Task: estimate the r2SCAN meta-GGA result for Ge2 N2 O1 (space group Cmc21, orthorhombic).
Answer: switching energy barrier ΔE (upper limit) 277 meV per atom, upper bound on the polar well depth 277 meV per atom, upper bound on the ideal switching field 219 MV/cm and energy of the nonpolar reference structure relative to the polar phase 277 meV per atom

Q: What does r2SCAN meta-GGA give for Bi1 F1 O3 Te1 (space group Pca21, orthorhombic)?
A: The switching energy barrier ΔE (upper limit) is 339 meV per atom, the upper bound on the ideal switching field is 146 MV/cm and the energy of the nonpolar reference structure relative to the polar phase is 319 meV per atom.